Calculated properties

| Crystal | Case | Theory | Remark | Result |
|---|---|---|---|---|
| gaseous SnCl3(OtBu) | name: (tert-butoxo)trichlorotin | binary-encounter-Bethe (BEB) theory on G0W0 levels//ωB97X-D3(BJ) | this method missed its lab check | peak total electron-impact ionization cross section 26.1 Å² |
| gaseous CoCp(CO)(NCMe) | name: (acetonitrile)(carbonyl)(cyclopentadienyl)cobalt | binary-encounter-Bethe (BEB) theory on G0W0 levels//ωB97X-D3(BJ) | not checked against measurements; a ground state's spin is unsure | peak total electron-impact ionization cross section 27.3 Å²; electron energy at the peak of the ionization cross section 83 eV |
| gaseous MoCl2(NCMe)2 | name: bis(acetonitrile)dichloromolybdenum | binary-encounter-Bethe (BEB) theory on G0W0 levels//ωB97X-D3(BJ) | not checked against measurements | peak total electron-impact ionization cross section 29.2 Å²; electron energy at the peak of the ionization cross section 67 eV |
| gaseous Ir(MeCp)(C2H4) | name: (ethylene)(methylcyclopentadienyl)iridium | binary-encounter-Bethe (BEB) theory on G0W0 levels//ωB97X-D3(BJ) | not checked against measurements | peak total electron-impact ionization cross section 29.7 Å²; electron energy at the peak of the ionization cross section 68 eV |
| gaseous TaCl(NMe2) | name: chloro(dimethylamido)tantalum | binary-encounter-Bethe (BEB) theory on G0W0 levels//ωB97X-D3(BJ) | not checked against measurements; a ground state's spin is unsure; spin-contaminated | peak total electron-impact ionization cross section 18.4 Å²; electron energy at the peak of the ionization cross section 66 eV |
| gaseous HfEtCl | name: chloro(ethyl)hafnium | binary-encounter-Bethe (BEB) theory on G0W0 levels//ωB97X-D3(BJ) | not checked against measurements; the spin-orbit correction may lower a closed shell slightly too much | peak total electron-impact ionization cross section 15.6 Å²; electron energy at the peak of the ionization cross section 62 eV |
| gaseous Os(OH)3 | name: trihydroxoosmium | binary-encounter-Bethe (BEB) theory on G0W0 levels//ωB97X-D3(BJ) | not checked against measurements | peak total electron-impact ionization cross section 13.0 Å²; electron energy at the peak of the ionization cross section 81 eV |
| gaseous NbO(OMe)3 | name: trimethoxooxoniobium | binary-encounter-Bethe (BEB) theory on G0W0 levels//ωB97X-D3(BJ) | not checked against measurements | peak total electron-impact ionization cross section 20.6 Å²; electron energy at the peak of the ionization cross section 84 eV |